Computed values

Q: What does DFT (LDA) give for a (11$\bar{2}$0)-oriented surface of CdMgO$_4$Zn$_2$ (space group P3m1, trigonal) (6.5 Å thick film)?
A: The EA is 4.72 eV.

Q: What does DFT-PBE give for NiBi2 (space group C2/m)?
A: The volume is 24.3 Å3/atom.